When fluorine interstitial at the coincident-site interface joining RuAl(110) to the O-terminated α-quartz-type SiO2(0001) face (most stable interstitial configuration, interfacial area of 1.26 nm² per solute, 10:6 surface-cell matching, rotated 0°, strains of 1.1% and -1% applied to SiO2) is calculated with r2SCAN (remark: not checked against measurements; an idealized interface, with no sites tried inside the SiO2; the partner has distorted; may not be fully relaxed; the host has moments that may be an artifact; the interface was relaxed in a higher electronic state), the E_seg relative to a bulk RuAl interstitial site (negative = bound) is -5.14 eV.